Calculated properties

Formula  Symmetry  Method  Bulk modulus B [GPa]
tetragonal Y<sub>2</sub>AgGe<sub>2</sub>  P4/mbm, #127  PET-OMat-S (machine-learned potential)  79